Calculated properties

[DD-PBE0 on HSE06 geometries] wurtzite gallium(III) nitride, pair made of a cadmium atom occupying a gallium lattice site and an arsenic atom occupying a nitrogen lattice site, charge 0, spin 1/2, about Cs symmetry, nucleus: Ga with 4 N at 1.93 to 1.95 Å, 4.93 Å from the atom with the most spin, mean of 2 alike: ⁶⁹Ga nuclear quadrupole coupling eQV_zz/h = -5.76 MHz, Voronoi atomic spin population ρ = 0.004 electrons